Simulation summary

When Cs6Hg2Cl (P21/c) is calculated with DFT (r2SCAN), the volume per atom is 66 A^3/atom.
We ran DFT (r2SCAN) on Hf3MnIr2 (P4/mmm) and found that its volume per atom is 17 A^3/atom.
We ran DFT (r2SCAN) on Cd(IO3)F (P212121) and found that its volume per atom is 15 A^3/atom.
When Sr5InS6 (C2/m) is calculated with r²SCAN+rVV10, the volume per atom is 27 A^3/atom.